First-principles data

BaMnCO3F2 (P6_3/m) / r2SCAN+U / density 4.67 g/cm³ / energy above competing phases 7 meV/atom
RbP3O8 (Pc) / DFT-r2SCAN / density 2.36 g/cm³ / energy above competing phases -1 meV/atom / cohesive energy 5.04 eV/atom
L12 Al3Ti (Pm-3m) / DFT-r2SCAN / density 3.45 g/cm³ / energy above competing phases 33 meV/atom / cohesive energy 4.27 eV/atom / states at Fermi level 0.55 per eV per atom; vs experiment: Al3Ti (I4/mmm): density = 3.36 g/cm³
Ir3Co4 (Immm) / DFT-r2SCAN / density 15.38 g/cm³ / energy above competing phases 78 meV/atom / cohesive energy 5.68 eV/atom / states at Fermi level 1.12 per eV per atom